Calculations on In2BrI (Cm) ((001) biaxial strain, ε = -1%) with LDA yield a lattice constant a of 14.96 Å, a lattice constant b of 4.501 Å, a lattice constant c of 12.92 Å, a density of 5.905 g/cm³, a mean distance to the nearest neighbour of 3.061 Å and a shortest distance from Br to its first shell of neighbours of 2.983 Å. With PBE+U, we obtain for MnCo2TiF10 (P21/c) a lattice constant a of 7.793 Å, a lattice constant b of 6.591 Å, a lattice constant c of 8.701 Å and a β of the conventional cell of 117.0 °. Calculations on BiVO4 (P4/nbm) (-2% biaxial strain in the (001) plane) with PBEsol yield a lattice constant a of 5.474 Å, a lattice constant c of 4.892 Å, a density of 7.339 g/cm³, a mean distance to the nearest neighbour of 1.848 Å, a shortest distance from O to its first shell of neighbours of 1.733 Å and a longest distance from O to its first shell of neighbours of 1.733 Å. Experiment gives unstrained BiVO4 (pucherite, Pbcn) a density of 6.57 g/cm³. With PBE, we obtain for the Nb-Ga-Bi compound NbGaBi (Cc) a lattice constant a of 5.648 Å, a lattice constant b of 9.867 Å, a lattice constant c of 9.854 Å, a density of 9.314 g/cm³, a mean distance to the nearest neighbour of 2.817 Å and a β of the conventional cell of 105.2 °.